{"formula": "gaseous CH2ClI", "case": "name: chloroiodomethane", "xc": "binary-encounter-Bethe (BEB) theory on G0W0 levels//ωB97X-D3(BJ)", "remark": "not checked against measurements", "energy of the electron-impact ionisation cross-section maximum [eV]": 62}
{"formula": "NiCl2(10-14) with one added NiCl2 unit", "case": "reaction Ni* + 2 Cl* + H(Me2amd)(g) → NiCl(Me2amd)(g) + HCl(g) (Me2amd = N,N'-dimethylacetamidinate) at the added Ni atom (originally bonded to 4 Cl), periodic surface cell, 1.44 nm² in area", "xc": "rev-vdW-DF2//r2SCAN+rVV10", "remark": "r2SCAN+rVV10 missed its lab check on which materials etch", "energy of the overall reaction per atom removed [eV]": 1.14}
{"formula": "sapphire (Al2O3)", "case": "Hf_Al-H_i, charge +1, spin 1/2, about C1 symmetry, nucleus: O with 1 H at 1.78 Å and 4 Al at 1.89 to 2.01 Å, 1.78 Å from the atom with the most spin", "xc": "HSE06", "remark": "this charge is never the stable one", "¹⁷O A-tensor eigenvalue of smallest magnitude [MHz]": -38.0, "¹⁷O HFC principal value Aii (second largest in magnitude) [MHz]": -38.2, "oxygen-17 hyperfine interaction tensor eigenvalue farthest from zero [MHz]": -94.6, "core-polarization contribution to the ¹⁷O isotropic hyperfine coupling constant [MHz]": 14.9}
{"formula": "an α-In2Se3-type monolayer of Ga2S3", "case": "at +2% biaxial strain, in a form with both metals fourfold, on the polar form's lattice", "xc": "r²SCAN", "remark": "not checked against measurements", "energy relative to the polar phase [meV per 5-atom cell]": 32.25}
{"formula": "bare anatase TiO2(101)", "case": "surface Ti atom (bonded to 5 O, and to O of the adsorbate; 0.7 Å below the adsorbate-free surface's top heavy atom) beside intact adsorbed EtOH, coverage 0.86 per nm²", "xc": "r2SCAN+rVV10", "shortest Ti–O bond [Å]": 1.82, "longest Ti-O bond distance [Å]": 2.07, "substrate–adsorbate bond distance d(Ti–O) [Å]": 2.21}
{"formula": "C1 N1 Ti2", "sg": "I41/amd, #141", "case": "interstitial chlorine diffusion, Cl on the C site with that atom kicked out in the ground state, along the fastest diffusion direction, [001], at 1 bar Cl2, assuming a dilute solution and no compound formation", "xc": "RPBE + harmonic transition-state theory on rescaled r2SCAN geometries and vibrations", "remark": "not checked against measurements; the lowest interstitial has a host atom off its site, which may take a high barrier to reach; in the undisturbed crystal it would dissolve less, bind to vacancies much more strongly and perhaps move faster; the small cell strains the interstitial, raising its energy; the small cell strains the saddle, raising its energy; a lower path may have been missed; reaching this path from the most stable site may cost more", "log₁₀[Φ/(atoms m⁻¹ s⁻¹)] at 100 °C": -126.1, "log₁₀[Φ/(atoms m⁻¹ s⁻¹)] at 400 °C": -62.3, "log₁₀[Φ/(atoms m⁻¹ s⁻¹)] at 800 °C": -32.6}
{"formula": "dissociation of adsorbed SiH4 into adsorbed SiH3 and H on F-precovered Rh(111) (11.9 F atoms per nm²)", "case": "slab area 1.01 × 10⁻¹⁴ cm² per cell", "xc": "r2SCAN+rVV10//rev-vdW-DF2", "remark": "the same calculation in rev-vdW-DF2 missed its lab check on clean surfaces' barriers; the slab's lower magnetic state isn't used; the top lies below the separated reactants or products", "TS energy vs. gas-phase reactant [eV]": -0.68}
{"formula": "α-cristobalite SiO2(101) surface with 4.9 single silanol groups/nm²", "case": "reaction O-Ta(NMe2)4* + OH → O-Ta(NMe2)3(NMeCH2)* + H2O (hydrogen abstraction by a radical; following O-H* + Ta(NMe2)5 → O-Ta(NMe2)4* + HNMe2; the grafted Ta is bonded to one O of the surface), simulation box cross-sectional area: 1.63 nm2", "xc": "RPBE//r2SCAN+rVV10", "remark": "not checked against measurements", "final-state energy with the by-product desorbed, referenced to the isolated reactants [eV]": -1.54, "E(adsorbed products before desorption) − E(separated reactants) [eV]": -1.60, "gaseous product desorption energy [eV]": 0.06}
{"formula": "free-standing (100) slab of polar orthorhombic (Pca21) Hf0.5Zr0.5O2 with 6 cation layers", "case": "polar axis c, Hf and Zr in alternate planes, 1×2 cell, bare, doped with 1 N for O and 1 F for O per 51 Å² cell, dopants in the middle layers", "xc": "r2SCAN+rVV10", "remark": "not checked against measurements; the doped film is only metastable", "dopant-induced mean bond-vector change of cation layer 1 (layers counted from the face with the higher vacuum level prior to doping) [Å]": 0.04, "dopant-induced mean bond-vector change of cation layer 2 (layers counted from the face with the higher vacuum level prior to doping) [Å]": 0.07, "dopant-induced mean bond-vector change of cation layer 3 (layers counted from the face with the higher vacuum level prior to doping) [Å]": 0.13, "dopant-induced mean bond-vector change of cation layer 4 (layers counted from the face with the higher vacuum level prior to doping) [Å]": 0.06, "dopant-induced mean bond-vector change of cation layer 5 (layers counted from the face with the higher vacuum level prior to doping) [Å]": 0.03, "dopant-induced mean bond-vector change of cation layer 6 (layers counted from the face with the higher vacuum level prior to doping) [Å]": 0.02}
{"formula": "SiO2/GaN stack with interfaces on the polar GaN faces", "case": "Ga atom (bonded to 3 N at 1.96 to 2.00 Å; 0.0 Å from the defect's centre; 0.7 Å into the GaN from the interface at the Ga face (0001) of GaN) at a Ga dangling bond (backed by three N) (charge 0; spin moment 1 μB; 0.7 Å into the GaN from the interface at the Ga face (0001) of GaN) in a stack", "xc": "r2SCAN ΔSCF on HSE06 geometries", "remark": "atoms' shifts narrowly missed their lab check; one small model of the interface; the mean of any spin-split line", "Ga 2p chemical shift relative to the same atom in the absence of the defect [eV]": 0.08}
{"formula": "wurtzite AlN", "sg": "P63mc", "case": "S on N's site next to a vacancy of N, charge +1, spin 1/2, about C1 symmetry, nucleus: Al with 3 N at 1.88 to 1.90 Å, 2.67 Å from the atom with the most spin", "xc": "PBEsol on HSE06 geometries", "remark": "the isotropic part lacks core polarization", "²⁷Al isotropic hyperfine coupling constant [MHz]": 119, "²⁷Al anisotropic hyperfine constant b (A∥ = a + 2b) [MHz]": 13.5}
{"formula": "the reactant complex of the gas-phase ligand exchange Ti(N(CH3)2)3Cp + AlCl3 → Ti(N(CH3)2)2CpCl + Al(N(CH3)2)Cl2", "case": "singlet", "xc": "ωB97X-D3(BJ)", "d(Ti–N) for the bond broken by the reaction [Å]": 2.15, "Mayer bond order of the reaction's scissile Ti–N bond": 0.54, "d(Al–Cl) for the bond broken by the reaction [Å]": 2.13, "Mayer bond order of the reaction's scissile Al–Cl bond": 1.04, "Ti-Cl bond distance (bond that forms during the reaction) [Å]": 3.94, "Mayer bond order of the Ti–Cl bond formed in the reaction": 0.06}
{"formula": "parallel bilayer of H-WTe2 on ZrS2 sliding from AbC AbA to AbC BcB stacking", "case": "site order bottom to top, uppercase = anion, coherently strained layers", "xc": "optB86b-vdW", "remark": "not checked against measurements; rough, as the gap is nearly or fully closed", "change in the vacuum-to-vacuum electric potential difference, top minus bottom [mV]": -66.8, "switchable out-of-plane polarization P_2D (half the absolute change in dipole per area) [pC/m]": 0.296}
{"formula": "CoCl2(10-14) with one added CoCl2 unit", "case": "reaction Co(N2H4)* + 2 Cl* → CoCl2(N2H4)(g) at the added Co atom (originally bonded to 4 Cl), periodic surface cell, 1.49 nm² in area", "xc": "rev-vdW-DF2//r2SCAN+rVV10", "remark": "not checked against measurements; its electronic state is in doubt", "etch product desorption energy [eV]": 1.92}
{"formula": "ligand swap between (cod)Ru(CH2CHCH2)2 and SiH2Cl2 in the gas phase, forming (cod)Ru(CH2CHCH2)Cl + SiH2ClCH2CHCH2", "case": "cod: 1,5-cyclooctadiene", "xc": "ωB97X-D3(BJ)", "r(Ru–C) of the reacting bond in the first reactant [Å]": 2.17, "Ru-C Mayer BO (reacting bond, reactant 1)": 1.85, "net charge on the Ru atom in reactant 1 by Hirshfeld partitioning [e]": 0.40, "separation between the Si and Cl atoms of the second reactant's reacting bond [Å]": 2.04, "Mayer bond order (MBO) of the reactive Si–Cl bond in the second reactant": 1.18, "Si Hirshfeld charge (reactant 2) [e]": 0.35}
{"formula": "4H-SiC(0001) with one H on each top Si atom", "case": "recoil ejection of SiH from the surface, kick 50° from the outward normal at a random open azimuth to the group SiH as a whole, which has 3 Si-C bonds to the surface and whose Si lies 1.49 Å below the highest atom, 0.98 nm² cell at 0 K, one trajectory after a recoil of 14.91 eV", "xc": "r2SCAN molecular dynamics", "ΔE_pot at 105.82 fs [eV]": 11.85, "ΔE_pot at 150.53 fs [eV]": 11.66, "ΔE_pot at 213.66 fs [eV]": 11.93}